Calculated properties

[DFT-r2SCAN] CrCu4In (F-43m): mean density of states in a window of roughly ±0.2 eV centred on E_F = 0.418 states/eV per atom, spin polarization around the Fermi energy = 0.11 %, Voigt–Reuss–Hill shear modulus = 49.45 GPa, VRH-averaged elastic modulus E = 131.3 GPa, elastic tensor component C11 = 177.4 GPa, elastic tensor component C12 = 101.6 GPa
[DFT (LDA)] Ta3Sn (Pm-3n), -0.5% uniaxial strain along [111]: mean density of states in a window of roughly ±0.2 eV centred on E_F = 1.122 states/eV per atom
[DFT (LDA)] Ni6BiSb (Cmmm): mean density of states in a window of roughly ±0.2 eV centred on E_F = 0.818 states/eV per atom
[DFT-r2SCAN] Cu2ZnPbS4 (I-42m): mean density of states in a window of roughly ±0.2 eV centred on E_F = 0.264 states/eV per atom
[WC] Ba2PtGa (R3m): mean density of states in a window of roughly ±0.2 eV centred on E_F = 1.045 states/eV per atom
[DFT-r2SCAN] SnGeSi (P-3m1), +5.4% shear strain between [11-20] and [1-100]: mean density of states in a window of roughly ±0.2 eV centred on E_F = 0.042 states/eV per atom, strain energy = 10.47 meV atom⁻¹, shearing stress = 2.391 GPa
[DFT-r2SCAN] Ru5Ag3 (Amm2), on the lattice of Ru5Rh3: mean density of states in a window of roughly ±0.2 eV centred on E_F = 0.990 states/eV per atom
[r2SCAN-L] Zn4Cu2Ga (I4/mmm): mean density of states in a window of roughly ±0.2 eV centred on E_F = 0.265 states/eV per atom